First-principles data

interface between crystalline Zr and amorphous HfO2, with 4.5 interfacial O atoms per nm² by r2SCAN with HSE06 band edges (remark: a learned potential made the glass; doubtful) => hole barrier 4.349 eV
AlAs(110) covered by Nb3Au2 by r²SCAN => interface energy 0.96 J/m²